DFT results

## aqueous [WO(C3H2O4)(OH)(H2O)2] complex, octahedral, doublet, ligand bound by 2 carboxyl O; ligand, in any protonation state: malonate
ωB97M-V/SMD//B3LYP-D4 with 12 explicit outer waters results
combined IAO charge of all outer-sphere H2O molecules: 0.16 e

## aqueous [Sn(C10H12N2O8)(H2O)2], square antiprismatic, singlet, ligand bound by 2 amine N and 4 carboxyl O; ligand, in any protonation state: ethylenediaminetetraacetate
ωB97M-V/SMD//B3LYP-D4 with 12 explicit outer waters results
combined IAO charge of all outer-sphere H2O molecules: -0.08 e

## aqueous [Ni(NH3)(H2O)5]³⁺, octahedral, doublet
ωB97M-V/SMD//B3LYP-D4 with 12 explicit outer waters results
combined IAO charge of all outer-sphere H2O molecules: 0.93 e

## aqueous-phase [Au(C2H3O2)(OH)]−, linear, singlet, ligand bound by 1 carboxyl O; ligand, in any protonation state: acetate
ωB97M-V/SMD//B3LYP-D4 with 12 explicit outer waters results
combined IAO charge of all outer-sphere H2O molecules: -0.36 e